{"formula": "SnCuZr6", "sg": "#200", "case": "+1% strain applied along the [111] axis", "xc": "SevenNet-l3i5 (machine-learned potential)", "atomic volume [A^3/atom]": 21.1}
{"formula": "InAlW2Se8", "sg": "#8", "xc": "PET-OMAD-S (machine-learned potential)", "arithmetic mean of the Voigt and Reuss shear moduli [GPa]": 27.55, "Hill-averaged Young's modulus [GPa]": 71.58, "νH": 0.299, "longitudinal sound speed in the polycrystalline material [km/s]": 3.652, "vt (polycrystal) [km/s]": 1.956, "Debye temperature (elastic) [K]": 232.4}